Computed values

Crystal	Symmetry	System	Functional	Remark	Volume [Å³/atom]
CH4	I-43m, #217	-	rVV10	doubtful: two programs disagree under rVV10	8.5
AlNbO4	Cmmm, #65	(100) in-plane biaxial strain of +2%	MACE-MPA-0+D3(BJ) (machine-learned potential)	-	10.9